DFT results

compound  space group  case  functional  remark  result
MgC2  P42/mnm  (1 1 0) face, 5.5 Å thick film  LDA  -  ionisation energy 6.55 eV
Sc3SiSe2  Immm  (1 0 0) face, 7.6 Å thick film  r2SCAN+D3(BJ)-ATM+SOC  doubtful: it includes the strain energy of another functional's geometry  γ_surf 1.41 J m⁻²
TiNi2Cu  Pmmn  substitutional niobium impurity at the titanium site (Nb(Ti)), 1/8 substitution  r²SCAN  -  a-axis length 4.208 Å; unit cell dimension b 5.133 Å; c-axis length 4.397 Å; average nearest-neighbor distance at the 12-coordinate dopant site 2.585 Å; per-atom volume change ΔV/V0 0.639 %
Mg2Zn4S3Se3  Cm  -  PBEsol  -  a-axis length 20.58 Å; unit cell dimension b 3.944 Å; c-axis length 6.866 Å